compound; system; theory; remark; result
amorphous In-Ga-Zn-O (In:Ga:Zn = 3:2:1); "O atom (bonded to 1 In and 2 Ga; 3.52 Å from the defect) at interstitial H (charge -1; as a hydroxyl; nearest metals In at 2.6 Å, Ga at 2.6 Å, In at 2.6 Å, In at 2.6 Å and Ga at 2.9 Å)"; LAK on r2SCAN geometries; "such values missed their lab check; a learned potential made the glass; it may ionize in a larger cell; metals trap two of the electrons, and in HSE06 such forms are almost never as stable as charge +1; the sign means little, as η is near 1"; electric quadrupole coupling constant C_Q of the O-17 nucleus -4.34 MHz
amorphous Ga-Zn mixed oxide with a molar Ga-to-Zn ratio of 1:2; "O atom (of a hydroxyl; neighbours Zn at 2.05 Å (which has 3 O), Zn at 2.08 Å (5 O), Zn at 2.16 Å (5 O); H at 0.968 Å; 0.97 Å from the defect) at interstitial H (charge -1; as a hydroxyl; nearest metals Zn at 2.2 Å, Zn at 2.4 Å, Zn at 2.4 Å, Zn at 2.4 Å and Zn at 2.7 Å)"; HSE06 on r2SCAN geometries; "such values missed their lab check; a learned potential made the glass; metals trap two of the electrons, and in HSE06 such forms are almost never as stable as charge +1; includes a lasting rearrangement of the glass"; "electric quadrupole coupling constant C_Q of the O-17 nucleus -6.80 MHz; EFG tensor asymmetry 0.24"
amorphous In-Ga oxide (In:Ga = 1:5); "O atom (bonded to 2 Ga; 3.97 Å from the defect) at an O vacancy with two H 4.2 and 7.2 Å away (charge +2; as one H on metal and a hydroxyl; the missing O was bonded to 3 Ga; the metals nearest to the vacant site are Ga at 1.9 Å, Ga at 2.2 Å, Ga at 2.3 Å, Ga at 3.0 Å and Ga at 3.0 Å)"; HSE06 on r2SCAN geometries; "such values missed their lab check; a learned potential made the glass"; electric quadrupole coupling constant C_Q of the O-17 nucleus 5.40 MHz
amorphous In-Ga-Zn-O (In:Ga:Zn = 2:3:1); "O atom (bonded to 2 In and 2 Ga; 3.30 Å from the defect) at interstitial H (charge -1; as a hydroxyl; nearest metals Zn at 2.4 Å, In at 2.5 Å, In at 2.5 Å, Ga at 2.7 Å and Ga at 2.7 Å)"; HSE06 on r2SCAN geometries; "such values missed their lab check; a learned potential made the glass; metals trap two of the electrons, and in HSE06 such forms are almost never as stable as charge +1"; electric quadrupole coupling constant C_Q of the O-17 nucleus 2.49 MHz
reduced-density amorphous InGaZnO₄ (ρ = 4.75 g cm⁻³); "O atom (bonded to 1 In and 2 Ga; 3.90 Å from the defect) at an O vacancy holding one H (charge -1; as H on metal; the missing O was bonded to 2 In, 1 Ga and 1 Zn; nearest metals In at 1.7 Å, Ga at 2.0 Å, In at 2.4 Å, Zn at 2.7 Å and Zn at 3.4 Å)"; HSE06 on r2SCAN geometries; "such values missed their lab check; a learned potential made the glass; it may ionize in a larger cell; metals trap two of the electrons, and in HSE06 such forms are almost never as stable as charge +1"; electric quadrupole coupling constant C_Q of the O-17 nucleus 5.07 MHz
amorphous Ga-Zn oxide (Ga:Zn = 2:1); "O atom (bonded to 3 Ga; to 2 Ga and 2 Zn without the defect; 1.74 Å from the defect) at an O vacancy (charge +2; the missing O was bonded to 3 Ga; nearest metals Ga at 2.0 Å, Ga at 2.5 Å, Ga at 3.1 Å, Ga at 3.5 Å and Ga at 3.5 Å)"; LAK on r2SCAN geometries; "such values missed their lab check; a learned potential made the glass"; electric quadrupole coupling constant C_Q of the O-17 nucleus 4.86 MHz
Ga₂O₃ in the amorphous phase; "O atom (bonded to 3 Ga; 2.85 Å from the defect) at interstitial H (charge +1; as a hydroxyl; nearest metals Ga at 2.3 Å, Ga at 2.3 Å, Ga at 2.5 Å, Ga at 2.5 Å and Ga at 3.1 Å)"; LAK on r2SCAN geometries; "such values missed their lab check; a learned potential made the glass"; electric quadrupole coupling constant C_Q of the O-17 nucleus -4.05 MHz
In₂O₃ in the amorphous phase; "O atom (bonded to 4 In; 2.65 Å from the defect) at an O vacancy with one H 2.8 Å away (charge -1; as H on metal; the missing O was bonded to 4 In; the metals nearest to the vacant site are In at 1.8 Å, In at 2.1 Å, In at 2.1 Å, In at 2.6 Å and In at 3.7 Å)"; DFT-r2SCAN; "such values missed their lab check; a learned potential made the glass; it may ionize in a larger cell; metals trap two of the electrons, and in HSE06 such forms are almost never as stable as charge +1; the sign means little, as η is near 1"; "electric quadrupole coupling constant C_Q of the O-17 nucleus -2.58 MHz; EFG tensor asymmetry 0.94"
amorphous In-Ga mixed oxide with a molar In-to-Ga ratio of 1:1; O atom (bonded to 1 In and 2 Ga at 1.84 to 2.15 Å), defect-free, quenched sample 5; HSE06 on r2SCAN geometries; "such values missed their lab check; a learned potential made the glass"; electric quadrupole coupling constant C_Q of the O-17 nucleus 5.47 MHz
amorphous In-Ga-Zn-O (In:Ga:Zn = 1:1:2); "O atom (bonded to 1 In, 1 Ga and 2 Zn; 2.76 Å from the defect) at two interstitial H from a split H2 (charge 0; as one H on metal and a hydroxyl; the metals nearest to either H are Zn at 1.6 Å, Zn at 2.5 Å, In at 2.6 Å, In at 2.6 Å and In at 2.8 Å)"; HSE06 on r2SCAN geometries; "such values missed their lab check; a learned potential made the glass"; electric quadrupole coupling constant C_Q of the O-17 nucleus -2.90 MHz
amorphous In-Zn mixed oxide with a molar In-to-Zn ratio of 5:1; "O atom (bonded to 3 In; 2.86 Å from the defect) at interstitial H (charge -1; as H on metal; nearest metals In at 1.9 Å, In at 2.0 Å, In at 2.9 Å, In at 3.1 Å and In at 3.3 Å)"; LAK on r2SCAN geometries; "such values missed their lab check; a learned potential made the glass; usually not the lowest form at this charge; includes a lasting rearrangement of the glass"; electric quadrupole coupling constant C_Q of the O-17 nucleus 4.13 MHz
amorphous In-Ga mixed oxide with a molar In-to-Ga ratio of 3:1; "O atom (bonded to 3 In and 1 Ga; 3.11 Å from the defect) at an O vacancy (charge 0; the missing O was bonded to 2 In and 1 Ga; nearest metals In at 1.6 Å, Ga at 1.6 Å, In at 2.3 Å, In at 3.2 Å and Ga at 3.5 Å)"; DFT-r2SCAN; "such values missed their lab check; a learned potential made the glass"; "electric quadrupole coupling constant C_Q of the O-17 nucleus 3.10 MHz; EFG tensor asymmetry 0.30"